Calculated properties

Formula, Space group, System, Method, Remark, Result
fcc Rh(111)/C (12.4 atoms/nm²)/fcc Rh(111) interface, -, "order bottom → top, close-packed rows parallel, leads in twin relation", r2SCAN meta-GGA, an idealized interface; a lower structure may exist, mean net Bader charge on interlayer C -0.59 e; nearest-neighbor C-Rh distance (shortest) 1.97 Å
reaction Al(N(CH3)2)(C2H5)2* → Al(N(CH3)2)(C2H5)* + C2H5* on Al-terminated Al3Ta(110), -, -, optB88-vdW//rev-vdW-DF2, this method puts whole depositions too far uphill, reaction energy at infinite separation of the adsorbed species 0.05 eV
wurtzite AlN, P63mc, "Ta on Al's site, in its lowest form at each charge", DD-r²SCAN, not checked against measurements, "lowest principal elastic dipole moment at charge +2 and EF = Ev (positive sign: defect expands the lattice) 3.9 eV; intermediate principal component of the defect elastic dipole in charge state +2, Fermi energy at the valence-band maximum, positive for a defect that expands the host 3.9 eV; P1 in the +2 charge state for EF = Ev (elastic dipole principal values ordered P1 ≥ P2 ≥ P3, positive for dilatation of the crystal) 16.8 eV"
amorphous In-Ga-Zn-O (In:Ga:Zn = 1:4:1), -, "Ga atom (bonded to 4 O; 3.48 Å from the defect) at interstitial H (charge +1; as a hydroxyl; nearest metals In at 2.4 Å, Ga at 2.5 Å, Ga at 2.6 Å, Ga at 2.8 Å and Ga at 3.0 Å)", r2SCAN meta-GGA, "not checked against measurements; a learned potential made the glass; without the cell's charged background, about 0.2 eV higher per unit of positive charge; with the core hole its sign may differ", Ga 1s XPS binding energy shift (initial-state approximation) referenced to the mean of all Ga sites in the defect-free film 0.11 eV; initial-state Ga 1s core-level binding energy shift relative to the same atom in the defect-free structure 0.09 eV
beta-SiC, -, "C self-interstitial, 3C polytype, charge 0, spin 1, about D2d symmetry, nucleus: C with 1 C at 1.37 Å and 2 Si at 1.78 Å, part of the defect and with the most spin, mean of 2 alike", r²SCAN on HSE06 geometries, in a test radical the isotropic part was over 25% off the all-electron value, isotropic ¹³C hyperfine coupling constant 46.3 MHz; anisotropic ¹³C HFC A_aniso (A∥ = A_iso + 2A_aniso) 28.9 MHz
the reaction HCN* → CH* + N* on Al-terminated θ-CuAl2(001), -, -, r²SCAN+rVV10//rev-vdW-DF2, the same calculation in rev-vdW-DF2 missed its lab check; the surface itself rearranges, "intrinsic activation energy of the surface step, from the adsorbed reactant 0.95 eV"
amorphous MoO3 with 4.1 OH per nm² (a model of molybdenum's native oxide), -, "bis(acetylacetonato)dicarbonylruthenium adsorbed, 1.46 nm² cell", HSE06-D3(BJ)//r²SCAN+rVV10, not checked against measurements; one patch of a glass that a learned potential made, "molecular E_ads, negative for exothermic adsorption -1.26 eV"
"(0001) face of wurtzite-structure ZnO after hydroxylation, carrying 5.6 OH bridges per nm²", -, "O atom (in C2H5O3Zn; bonded to 2 O) of the adsorbed product of the step O-ZnEt* + O3 → O-Zn(OOOEt)* (earlier: ZnEt2 binds at O-H and loses Et as C2H6), coverage = 0.92/nm2", r²SCAN ΔSCF on r²SCAN+rVV10 geometries, "its lab check passed, but had no case like this; the slab has an unscreened polarization field; the slab's own field lowers the top's lines by roughly 0.2 eV against the substrate's; the product may have lower forms; less sure, as electrons probably drifted into a level that the hole pulls down", O 1s XPS binding energy referred to the vacuum level of the surface before adsorption and calibrated to a single measured peak 537.17 eV; O 1s relative binding energy (substrate line set to zero) 3.90 eV